Q: What does r2SCAN meta-GGA give for sodalite-type Ca4Al6O13?
A: The calculated band gap is 4.52 eV.